| crystal | symmetry | functional | result | observed |
|---|---|---|---|---|
| ZnS2 | Pa-3 | HSE06 hybrid DFT | calculated E_g (direct) 2.86 eV; calculated E_gap with SO coupling 2.50 eV | band gap = 2.7 eV |
| La4SnCSb | Cmcm | r2SCAN meta-GGA | formation energy -0.8 eV per atom | - |